We ran r2SCAN+rVV10 on AgMnVSe4 (Imma) and found that its largest atomic moment is 3.66 μB, its magnetisation is 0.39 T, its size of the spin polarisation at Fermi level is 88 % and its lead of parallel spins over the best other order is 49 meV per magnetic atom.
When La4Mn3ZnSi4B12 (C222) is calculated with r2SCAN meta-GGA, the largest atomic moment is 3.60 μB, the magnetisation is 0.00 T, the size of the spin polarisation at Fermi level is 0.00 % and the lead of parallel spins over the best other order is -118.9 meV per magnetic atom.